Co in Fm-3m, Ta on Co's site by RPBE (remark: this method missed its lab check) => diagonal component of the isotropic elastic dipole tensor, P11 = P22 = P33 (positive for lattice expansion) 7.1 eV
Sr2Rh in Fm-3m, r2SCAN structure by LAK + Boltzmann transport with a constant relaxation time (remark: the same calculation in r2SCAN missed its lab check on Hall coefficients for a constant mean free path; the lattice has imaginary phonons at 295 K in one or more functionals) => ordinary Hall coefficient R0 in the weak-field limit at 295 K (negative for electron-like carriers) -3.02 ×10⁻¹⁰ m³/C
cubic Al₃Sc in Pm-3m, no. 221, tungsten on the scandium sublattice at an SISF on (111), displacement vector 1/3[-1-12] by r2SCAN (remark: not checked against measurements; the reference site may not be converged) => E_seg at the site nearest the fault plane, negative for binding -0.172 eV, ΔE_seg (most favorable site near the fault, negative = segregation favored) -0.180 eV, Δγ per 1% of sites (dilute random solution estimate) -1.2 mJ/m²
reaction Ta((CH3)3CN)(N(CH3)2)2(NH)* → Ta((CH3)3CN)(N(CH3)2)2* + NH* on N-terminated ε-TaN(10-11) by harmonic transition-state theory on rev-vdW-DF2 (remark: this method missed its lab check on barriers) => base-10 logarithm of the forward reaction rate constant in s⁻¹ at 200 °C 5.2, base-10 logarithm of the forward reaction rate constant in s⁻¹ at 300 °C 6.3, base-10 logarithm of the forward reaction rate constant in s⁻¹ at 400 °C 7.2, log10 of the reverse rate coefficient in s⁻¹ per surface site at 300 °C, for unit coverages of the reacting species -3.4
4H-SiC in P6₃mc, no. 186, Ba_{Si} defect, polytype 4H, cubic (k) Si lattice site, charge state q = -2 by HSE06 (remark: from a small supercell, whose images affect the defect strongly) => shortest Ba–C distance around Ba (×3) 2.37 angstrom, radial force constant kr between Ba and each of its 3 nearest C neighbours 10.2 eV/Å², Ba–C distance (4th nearest C atom) 2.45 angstrom, Ba–C stretching force constant for the 4th nearest C atom 8.8 eV/Å²
antipolar orthorhombic (Pbca) HfO₂ doped with 6.25 cat.% Si, polar-phase (001) in-plane lattice, ε∥ = -1%, this phase in its lowest-energy epitaxial orientation, single quasirandom Hf₃₀Si₂O₆₄ supercell by r²SCAN+rVV10 (remark: not checked against measurements) => total energy difference with respect to the Pca2_1 ferroelectric film 7.2 meV per formula unit
pair of neutral Si and Mn atoms in vacuum, lowest state found, E(AB) − E(A) − E(B) by scalar-relativistic PBE0 (remark: not checked against measurements) => E_int at R = 1.6 Å 3.198 eV, E_int at R = 1.8 Å 0.054 eV, E_int at R = 2 Å -1.394 eV
the reaction Ir(acac)(CO)2* → Ir(acac)(CO)* + CO* on Ir(111) precovered with 6.2 CH3 per nm², 1.61 nm² cell, acac: acetylacetonate by harmonic transition-state theory on rev-vdW-DF2 (remark: this method missed its lab check on clean surfaces' barriers; may be too fast, as any rise to the separated fragments isn't counted) => base-10 logarithm of the forward reaction rate constant in s⁻¹ at 200 °C 8.9, base-10 logarithm of the forward reaction rate constant in s⁻¹ at 300 °C 9.6, base-10 logarithm of the forward reaction rate constant in s⁻¹ at 400 °C 10.2, common logarithm of the reaction probability per surface collision from the gas phase at 300 °C, layer blocking not included 0.0
the gas-phase oxidative addition Ir(MeCp) + Si2H6 → Ir(MeCp)(SiH3)2 by ωB97M-V//ωB97X-D3(BJ) (remark: this method missed its lab check on transition metals' reaction enthalpies; strong spin-orbit coupling is left out) => ΔrH(298 K) -355.7 kJ/mol, Gibbs free energy of reaction at 100 °C and 1 bar -288.5 kJ/mol, Gibbs free energy of reaction at 200 °C and 1 bar -269.8 kJ/mol, Gibbs free energy of reaction at 300 °C and 1 bar -251.1 kJ/mol, Gibbs free energy of reaction at 400 °C and 1 bar -232.5 kJ/mol
polar orthorhombic HfO₂ (space group 29) with cation-site Er at 6.25% and compensating O vacancies on 1.56% of the O sublattice, (001) film, -2% biaxial strain, one Hf₃₀Er₂O₆₃ SQS by r²SCAN+rVV10 => volumetric mass density 10.673 g/cm3, effective frequency of the polar lattice vibrations 323 cm^-1
aqueous cleavage of the Si-O bond of Si(CH(CH3)2)(OH)2-OSiH3 (a cluster model of a low-k film or a silane's monolayer) by HF, 3 added explicit waters, c(etchant) = 1 mol/L, along the associative path by ωB97M-V/SMD//B3LYP-D4 (remark: this method missed its lab check; the change with temperature is unreliable) => maximum Gibbs energy rise from the reactants or any minimum to a later transition state at 80 °C 76.4 kJ/mol, log10 of the Eyring rate constant per bond (s⁻¹) at 80 °C and 1 M etchant 1.6
diffusion of the Ti self-interstitial in bulk C54 TiSi2 by RPBE+D4 (remark: the same calculation in r2SCAN missed its lab check; a path might leave an antisite behind) => activation energy for migration 1.14 eV
N on O's site in amorphous Ga-Zn oxide (Ga:Zn = 1:2), at an O site originally bonded to Zn at 1.96 Å, Zn at 1.97 Å, Zn at 1.99 Å, Zn at 2.00 Å by HSE06 (relaxed in HSE06) (remark: a learned potential made the glass; not checked against measurements, and a related check on crystals missed; one site in one model) => ΔE for filling V_O with ½N₂ (q = 0 → -1, EF = E_CBM, negative if favorable) 0.08 eV, ΔE for filling V_O with ½N₂ (q = +2 → -1, EF = E_CBM, negative if favorable) -0.85 eV
surface reaction SiClN(CH₃)₂_ads → N(CH₃)₂_ads + SiCl_ads on NbSi₂(10-12), Si termination by optB88-vdW//rev-vdW-DF2 (remark: not checked against measurements) => reaction energy at infinite separation of the adsorbed species -0.34 eV
V_O in a-In-Ga-Zn-O (In:Ga:Zn = 5:1:6) by HSE06 (remark: a learned potential made the glass; not checked against measurements) => inter-site standard deviation of the lowest single-step vacancy migration energy, charge +2 0.23 eV
splitting of surface-bound CH₃CH(CH₃)OH into surface-bound CH₃CH(CH₂)OH and H on the ruthenium (0001) surface already carrying 1.9 ethylcyclopentadienyl ligands per square nanometer, 1.59 nm² of surface per periodic cell by rev-vdW-DF2 (remark: this method missed its lab check on clean surfaces' barriers; the clean surface's cell may differ in width) => ΔEa,app (covered − clean), with gas-phase reference states 0.42 eV